{"formula": "Ca2Rh2Sb", "sg": "No. 15", "case": "(010) facet, 11.3 Å film", "xc": "HSE06 hybrid DFT", "density of states within about 0.2 eV of the Fermi energy [states/eV per atom]": 0.272}